Q: What does RPBE give for monoclinic Sc2TiSiO7 [Cm, No. 8]?
A: The theoretical electronic band gap is 3.97 eV.

Task: estimate the revPBE result for the (001) surface of high-temperature clinoenstatite (MgSiO3) [C2/c] (7.4 Å film).
Answer: ionization potential 5.67 eV